Computed values

Compound  Space group  Case  Theory  Remark  Result
cubic GaMo4S8  -  -  DFT (r2SCAN)  doubtful: the cells may differ in a second way, such as a distortion that only some of them made, so their differences needn't come from the stated change  density of states within about 0.4 eV of the Fermi level 0.439 states/eV per atom
B4ScY  P6/mmm, No. 191  Ca incorporated on the Y sublattice, 1 out of 9  DFT (r2SCAN)  -  density of states within about 0.4 eV of the Fermi level 0.281 states/eV per atom
Li4O4Pt  I4/m, No. 87  -  DFT (r2SCAN)  doubtful: a missing or small moment may come from starting with too little spin, or none  density of states within about 0.4 eV of the Fermi level 0.682 states/eV per atom
Ca2GaPt4Si3  P-4m2, No. 115  -  DFT (r2SCAN)  -  density of states within about 0.4 eV of the Fermi level 0.466 states/eV per atom
MoTaW3  Fmm2, No. 42  -  DFT (PBEsol)  -  density of states within about 0.4 eV of the Fermi level 0.471 states/eV per atom; shear modulus (Hill average) 129.9 GPa; Young's modulus (Hill average) 339.2 GPa; Poisson's ratio (Hill average) 0.305; longitudinal speed of sound in a polycrystal 5.183 km/s; transverse speed of sound in a polycrystal 2.744 km/s
Ba5Au2Ga  I4/mcm  neutral Ga vacancy, 32-atom cell  HSEsol  -  density of states within about 0.4 eV of the Fermi level 0.866 states/eV per atom
MoTaW4  P-3m1, No. 164  neutral W-on-Ta antisite defect, 36-atom simulation cell  hybrid DFT (HSE06)  -  density of states within about 0.4 eV of the Fermi level 0.330 states/eV per atom
SnTe2  C2/m, No. 12  -  DFT (LDA)  -  density of states within about 0.4 eV of the Fermi level 0.518 states/eV per atom